Crystal & Case & Functional & Remark & Result \\
\hline
bare W-terminated (0001) surface of WC & reaction HfCp(NMe2)3 → C11H22HfN3* + H* (by C-H scission; HfCp(NMe2)3 = (cyclopentadienyl)tris(dimethylamido)hafnium), simulation cell cross-section 0.88 nm² & r2SCAN+rVV10 & this method missed its lab check on barriers; crowded by its periodic images & activation barrier relative to the adsorbed state 0.56 eV; apparent barrier (transition state vs. separated reactants) -2.94 eV \\
amorphous HfO$_{2}$ with 6.7 OH per 100 Å² of surface & reaction [C4H9S]* + GaMe3 → Me* + [C4H9S]GaMe2 (GaMe3 = trimethylgallium) at a full inhibitor layer of butanethiol (bound by BuSH + OH* → C4H9S* + H2O; 3.3 per nm²), 1.19 nm² periodic slab, gas held at 10 Pa & transition-state theory on ωB97M-V//r2SCAN+rVV10 & not checked against measurements; from a constrained structure, not a true saddle; one patch of a glass that a learned potential made; the products lie above the transition state; with estimated vibrations & lg(k/s⁻¹) for the reaction starting from the adsorbed state, 250 °C 2.1 \\
pristine Cu(111) & reaction Hf(NMe2)4 → C8H23HfN4* + H* (by C-H scission; Hf(NMe2)4 = tetrakis(dimethylamido)hafnium) at a full inhibitor layer of butyltrihydroxysilane (bound by Si(nBu)(OH)3 → SiC4H11O3* + ½ H2; 5.4 per nm²), less one molecule per cell,, 1.48 nm² periodic slab, gas held at 10 Pa & transition-state theory on rev-vdW-DF2//r2SCAN+rVV10 & not checked against measurements; from a constrained structure, not a true saddle; the final products' energy is unknown; the inhibitors move aside, over an unknown barrier; the reference layer relaxed to a lower form; with estimated vibrations & common logarithm of the net per-site reaction rate in s⁻¹ at 150 °C, competition from other reactions ignored -41.8; common logarithm of the net per-site reaction rate in s⁻¹ at 250 °C, competition from other reactions ignored -34.8; common logarithm of the net per-site reaction rate in s⁻¹ at 350 °C, competition from other reactions ignored -30.1 \\
amorphous MoO3 with 4.1 OH per nm² (a model of molybdenum's native oxide) & reaction Mo(C6H6)2 → Mo(C6H6)* + C6H6, 1.46 nm² cell & rev-vdW-DF2//r2SCAN+rVV10 & r2SCAN+rVV10 missed its lab check on barriers; a higher saddle may lie on the way; a lower path may exist; a structure isn't fully relaxed; from a constrained structure, not a true saddle; its electronic state is in doubt; one patch of a glass that a learned potential made; other bonds change too; the path was followed in a higher electronic state & apparent barrier (transition state vs. separated reactants) -1.03 eV \\
amorphous WO3 with 4.1 OH per nm² (a model of tungsten's native oxide), carrying the product of O-H* + Mo(MeCp)(CO)2(NO) → O-Mo(CO)2(NO)* + MeCpH & reaction Mo(CO)2(NO)* + H2 → Mo(CO)(NO)(H2)* + CO, simulation cell cross-section 1.46 nm² & r2SCAN+rVV10 & not checked against measurements; an approximate top, which may be no true saddle; includes a rearrangement of the surface; one patch of a glass that a learned potential made; the precursor's own reaction is doubtful & activation barrier relative to the adsorbed state 1.51 eV \\
amorphous SiO2 with 4.1 OH per nm² & dicarbonyl(cyclopentadienyl)(ethyl)ruthenium adsorbed on a full inhibitor layer of acetic acid (bound by AcOH + OH* → C2H3O2* + H2O; 3.4 per nm²), less one molecule per cell,, 1.45 nm² cell, gas at 10 Pa & transition-state theory on HSE06-D3(BJ)//r2SCAN+rVV10 & not checked against measurements; one patch of a glass that a learned potential made; the slab has a lower form; with estimated vibrations & common logarithm of the fraction of sites occupied by the intact molecule at equilibrium at 250 °C, disregarding reactions -7.8 \\
bare NiSi(010) surface, indexed in Pnma with b as the shortest axis & bis(ethylcyclopentadienyl)ruthenium adsorbed on a full inhibitor layer of butanethiol (bound by BuSH → C4H9S* + H*; 4.4 per nm²), less one molecule per cell,, 1.13 nm² periodic slab, gas held at 10 Pa & transition-state theory on optB88-vdW//r2SCAN+rVV10 & not checked against measurements; a better pose may have been missed; the reference layer relaxed to a lower form; the slab has a lower form; with estimated vibrations & common logarithm of the fraction of sites occupied by the intact molecule at equilibrium at 250 °C, disregarding reactions -7.0 \\
pristine Ru(10-10) & reaction Hf(NMe2)4 → C8H23HfN4* + H* (by C-H scission; Hf(NMe2)4 = tetrakis(dimethylamido)hafnium) at a full inhibitor layer of aniline (bound by aniline → C6H6N* + ½ H2; 3.3 per nm²), simulation cell cross-section 0.92 nm² & optB88-vdW//r2SCAN+rVV10 & not checked against measurements; an unconfirmed saddle; crowded by its periodic images; its electronic state is in doubt; r2SCAN+rVV10's magnetism here may be an artefact; the inhibitors move aside, over an unknown barrier & activation barrier relative to the adsorbed state 1.95 eV \\